Simulation summary

Within PBEsol, Ta2NbRh (P4/mmm, no. 123) is found to have an elastic Debye temperature θD of 317.0 K.
Hf2RhNi (P4/mmm) was studied in PBEsol (remark: without LO-TO splitting), where its maximum zone-center phonon frequency (no LO-TO splitting) equals 167 cm⁻¹.
BaAlIn3 (I4mm, no. 107) was studied in WC, where its E_f equals -0.38 eV/atom.
Within PET-OMAD-S+D3(BJ) (machine-learned potential), Mg2SSe (R-3m) (+0.5% biaxial strain in the (0001) plane) is found to have a minimum optical phonon frequency ω_min at the Γ point (imaginary modes negative) of 142.0 cm⁻¹, a lattice thermal conductivity (κxx + κyy + κzz)/3 at 300 K of 7.374 W/(m K), a lattice thermal conductivity perpendicular to the c axis at 300 K of 7.018 W/(m K), a c-axis phonon thermal conductivity κph at T = 300 K of 8.087 W/(m K) and an orientation-averaged phonon thermal conductivity at 300 K for isotopically pure material of 7.631 W/(m K).